First-principles data

| compound | symmetry | case | theory | result | experimental value |
|---|---|---|---|---|---|
| Ta₂NbCN₂ | Imm2 | biaxially strained by +2% in the (001) plane, cell otherwise fixed | vdW-DF-C09 | density of states within about 0.4 eV of the Fermi energy 0.246 states/eV per atom | - |
| NaEu₄B₃N₆ | Im3̄m | - | PBE+U | calculated E_g sampled on the k-grid (possibly larger than the full-zone gap, set to 0 when less than 0.1 eV) 0.44 eV | - |
| InGa | C2/m | - | PET-OMat-S (machine-learned potential) | heat of formation 0.04 eV per atom | - |
| MnCuZnAl | P4mm | [100]–[001] shear strain: +1.12% | PBE | average distance from each atom to its closest neighbor 2.592 Å; smallest first-neighbour distance of manganese 2.573 Å; longest center-to-vertex distance in the Mn coordination polyhedron 2.763 Å | - |
| cubic pyrochlore Bi₂Ti₂O₇ | - | - | r2SCAN | ρ_calc 7.530 g/cm³; average distance from each atom to its closest neighbor 2.050 Å; length of lattice vector a 10.34 Å; avg. NN distance at the Ti site (6 neighbors) 1.979 Å | a = 10.379 Å (pyrochlore, neutron diffraction) |
| NaTaOH₃ | P1̄ | - | PBE | atomic volume 11.8 A^3/atom | - |
| GaB3SbAs3 | R3m | - | PET-OMat-S (machine-learned potential) | atomic volume 17.4 A^3/atom | - |
| Sc₂TaNbO₈ | I4̄ | - | r2SCAN+rVV10 | calculated band-gap energy 3.87 eV | - |